Calculated properties

r²SCAN run on HfO2 [Pca21], vacancy of O, on the O site with 4 Hf neighbours at a mean 2.18 Å, net spin 0 μB at charge +2 and 1 μB at charge +1, in a metastable form at charge +1 finished: mass-weighted displacement ΔQ between the charge states (+2/+1) = 5.24 amu^½ Å, largest displacement of an atom between the charge states (+2/+1) = 0.29 Å
HSE run on 4H-SiC [P63mc], vacancy of C next to a vacancy of C, on the hexagonal site of C and the quasi-cubic site of C, net spin 1 μB at charge +3 and 0 μB at charge +2 (remark: the pair isn't bound at some charges) finished: mass-weighted displacement ΔQ between the charge states (+3/+2) = 4.19 amu^½ Å, largest displacement of an atom between the charge states (+3/+2) = 0.66 Å
HSE run on interstitial O near the interface of amorphous HfO2 on amorphous In3GaZn2O8, 1.8 Å into the amorphous In3GaZn2O8 from interface 1, bonded to 1 Hf + 1 O at charge +2, bonded to 1 Hf + 2 Zn at charge -2 (remark: one site in one model; the glass itself may hold the carrier; its depth differs with its charge; this method missed its lab check; includes rebonding) finished: mass-weighted displacement ΔQ between the charge states (+2/0) = 17.6 amu^½ Å
DD-r²SCAN run on wurtzite AlN [P63mc], Si on N's site, net spin 1 μB at charge +4 and 2 μB at charge +3 (remark: it has rearranged away from the named sites; one charge is never the lowest (negative U); an unsure charge correction) finished: mass-weighted displacement ΔQ between the charge states (+4/+3) = 4.69 amu^½ Å, largest displacement of an atom between the charge states (+4/+3) = 0.73 Å